First-principles data

[revPBE] triclinic Sc2TaNbO8 (P1, #1) (remark: doubtful: it includes the strain energy of another functional's geometry): mixing enthalpy with respect to Pc ScTaO4 and Pc ScNbO4 = 1.128 meV atom⁻¹